Calculated properties

crystal; symmetry; method; remark; ΔE_f [eV/atom]
triclinic RbLiSnBrCl5; P1; WC; doubtful: it includes the strain energy of another functional's geometry; -1.43
monoclinic TiVNi2SiGe3; C2/m; PBEsol; -; -0.33
tetragonal Hg5S2Se2Te; I-4m2; r2SCAN; -; -0.20
orthorhombic Ga3NAsSb; Imm2; HSE06; doubtful: it includes the strain energy of another functional's geometry; -0.02
rhombohedral LiOsF6; R-3; HSE06; -; -2.27
monoclinic Ga3NPSb; Cm; HSE06; doubtful: it includes the strain energy of another functional's geometry; -0.17
monoclinic MoWPt2; C2/m; r2SCAN; -; -0.30
orthorhombic Cu2SnS2Se; Cmc2_1; r2SCAN+SOC; -; -0.40
tetragonal ScFe2Pt9; P4/mmm; BLYP; "not the ground state; doubtful: it includes the strain energy of another functional's geometry"; -0.45
hexagonal LaYSc6; P-6m2; HSE06; -; 0.04
IrCo5; P-62m; PBEsol; -; 0.01
monoclinic Hf2WAl2Ga; C2/m; LDA; doubtful: it includes the strain energy of another functional's geometry; -0.34